Compound & Space group & Method & Mass per unit volume [g/cm^3] & Energy above the lowest-energy combination of other phases [meV per atom] & Cohesion energy [eV/atom] \\
\hline
LiPN2 & I-42d & r²SCAN+rVV10 & 2.97 & -216 & 4.70 \\